Calculated properties

derived from HSE06, and from a hydrogen-like model (on r²SCAN+rVV10's band mass), and from the study of a defect (r²SCAN+rVV10, against HSE06's band edges) gives Si on Ga's site in Ga2Te3 (space group C2221) a formation energy of ionized Si with the Fermi level at the conduction band minimum of 1.04 eV.